Crystal & System & Functional & Expectation value of the S² operator with the atoms 0.25 Å apart & Expectation value of the S² operator with the atoms 0.3 Å apart & Expectation value of the S² operator with the atoms 0.35 Å apart & Expectation value of the S² operator with the atoms 0.4 Å apart & Expectation value of the S² operator with the atoms 0.45 Å apart & Expectation value of the S² operator with the atoms 0.5 Å apart \\
\hline
single gas-phase pair of neutral Cl and Ag atoms & different orbitals for different spins, lowest state found & scalar-relativistic r²SCAN & 0.00 & 2.01 & 2.03 & 2.01 & 0.00 & 0.00 \\